Calculated properties

[DFT (PBEsol)] La2Au4AgSn3 (space group P-4m2): formation energy from the elements = -0.60 eV/atom